We ran B2GP-PLYP-D3(BJ)//ωB97X-D3(BJ) on gaseous Mo(CO)2(CNMe) (name: dicarbonyl(methyl isocyanide)molybdenum) and found that its vertical ionization potential is 7.24 eV. When gaseous NbF5(CO) (name: carbonylpentafluoroniobium) is calculated with r2SCAN-D4//ωB97X-D3(BJ) (remark: not checked against measurements), the vertical ionization potential is 13.24 eV, the IE_ad (rearranged cation structure) is 11.42 eV, the vertical electron affinity is 0.93 eV, the electron affinity (adiabatic) is 2.17 eV and the vertical photodetachment energy of the anion is 2.89 eV.